Calculated properties

| Formula | Symmetry | System | Functional | Remark | Theoretical bandgap [eV] | experimental value |
|---|---|---|---|---|---|---|
| SiO2 | C2 | +1.5% uniaxial strain along [100] | PBE0 | - | 8.3 | unstrained SiO2 (phase not stated): band gap 9.0 eV (indirect) |
| V6PtIn | Pm-3 | - | r2SCAN+D3(BJ) | - | 0.0 | - |
| fergusonite LuNbO4 | C2/c, No. 15 | - | DFT-HSE06 | - | 5.2 | - |
| In4N2S2Se | C2/m, No. 12 | - | DFT-HSE06 | - | 0.9 | - |
| ScAuSn | P63mc | - | LAK | - | 0.0 | - |
| Ag2HgGeS2Se2 | Fmm2, No. 42 | on the lattice of Ag2HgSnS2Se2 | PBEsol+D3 | - | 0.0 | - |
| Sr2CoAuP | P4/mmm, No. 123 | - | DFT-HSE06 | - | 0.0 | - |
| MgRh2In | Fm-3m, No. 225 | - | HSEsol | - | 0.0 | - |
| Ba2AgCuSb2 | P-6m2, No. 187 | - | DFT-PBEsol | - | 0.0 | - |
| Sr2Sc3InO8 | Cm, No. 8 | +0.75% biaxial strain in the (100) plane | DFT-r2SCAN | - | 3.6 | - |
| antifluorite Na2O | - | - | DFT-HSE06 | - | 3.5 | - |
| GaScIn2N4 | Cm, No. 8 | - | DD-r2SCANH | - | 2.3 | - |
| SnSi3C2Ge2 | Pmm2, No. 25 | - | PBEsol+SOC | - | 0.0 | - |
| Rb2AsOF5 | I4mm, No. 107 | -1% biaxial strain in the (110) plane | DFT-PBEsol | - | 3.4 | - |
| Sc5FeSe6 | P-31m | - | PBEsol+DMFT | not the ground state | 0.0 | - |
| post-perovskite CaPtO3 | - | - | GW (G₀W₀@r2SCAN) | - | 2.9 | - |
| Ag2In | Cmcm, No. 63 | - | optB88-vdW | - | 0.0 | - |
| BaCa2Br6 | P-31m, No. 162 | - | DFT-r2SCAN | - | 5.4 | - |
| Sc2S3 | Pbcn, No. 60 | - | DFT-HSE06 | - | 2.3 | Sc2S3 (Fddd): band gap 2.8 eV |
| CsKZrF6 | P312, No. 149 | -3% biaxial strain in the (10-10) plane | DFT-HSE06 | - | 8.9 | - |
| CrTiCN | R3m, No. 160 | at 7.5 GPa | DFT-r2SCAN | - | 0.0 | - |
| HfTiSn2 | P4/mmm, No. 123 | on the lattice of HfTiAl2 | HISS | - | 0.0 | - |
| InSb | - | -2% uniaxial strain along [110] | HISS | - | 0.7 | unstrained InSb (ZnS type, F-43m): band gap 0.17 eV (298 K) |
| CsRbS | R-3m, No. 166 | - | TASK | - | 4.6 | - |